Computed values

[RPA@r2SCAN] LaRh2PtB (space group P4/mmm) (remark: doubtful: it includes the strain energy of another functional's geometry): heat of formation = -0.7 eV per atom
[HSE12] Pd2Au (space group I4/mmm) (remark: without LO-TO splitting): highest optical phonon frequency at Γ = 182 cm⁻¹
[SevenNet-0 (machine-learned potential)] Sr2CuInO3S (space group P4/nmm), (001) biaxial strain, ε = +1.6%: atomic volume = 17 Å³/atom
[PBEsol] Cu2CdGeTe4 (space group I-42m), uniaxial strain ε = +0.8% along [001]: softest optical mode frequency at q = 0 (negative if unstable) = 41.91 cm⁻¹
[HSE06] SrMgCd5 (space group I-4m2): near-Fermi-level density of states (DOS, window half-width ≈ 0.2 eV) = 0.249 states/eV per atom
[PBEsol] Mg2CdHgZnSe5 (space group Cm): atomic volume = 26 Å³/atom
[MS-PBEl] W2Ta2Si7Ge (space group I4mm): near-Fermi-level density of states (DOS, window half-width ≈ 0.4 eV) = 0.224 states/eV per atom
[LDA] Sr6SiGeO2 (space group Imm2), under 2 GPa pressure (remark: without LO-TO splitting): highest optical phonon frequency at Γ = 383 cm⁻¹